SevenNet-0 (machine-learned potential) gives V₄Ir₄Zn₃Cu (#107) a lowest optical phonon frequency at Γ (imaginary shown as negative) of 22.50 1/cm.
MACE-MPA-0 (machine-learned potential) predicts that Na₂YBiO₄ (#10) has a lowest optical phonon frequency at Γ (imaginary shown as negative) of 56.43 1/cm.
DFT (PBEsol) gives Mg₂Ta₂O₇ (#227) a lowest optical phonon frequency at Γ (imaginary shown as negative) of -124.4 1/cm, a relative permittivity εr (electronic contribution, averaged over directions) of 5.089, an orientationally averaged refractive index in the long-wavelength limit of 2.256 and a birefringence (ne − no) of 0.000.
r2SCAN meta-GGA predicts that Hg₃PdGa₂Al₃ (#189) has a lowest optical phonon frequency at Γ (imaginary shown as negative) of 29.74 1/cm.